According to rev-vdW-DF2, MoOF3* → MoF3* + O* on Mo(321) (remark: this method puts whole depositions too far uphill) has a ΔrE for separately adsorbed species of -0.24 eV.

At the r2SCAN+rVV10 level, the etch step *RuCl2 + *Cl → RuCl3(g) (the Ru is an adatom, and takes Cl from the terrace) on Ru(0001) with 6.0 Cl/nm² on the terrace (1.01 nm² cell) (remark: not checked against measurements; the open-shell product is less sure) shows a ΔE_rxn (to separated products) of 4.41 eV and a ΔE_des of the volatile product from its most stable adsorbed configuration located of 4.58 eV.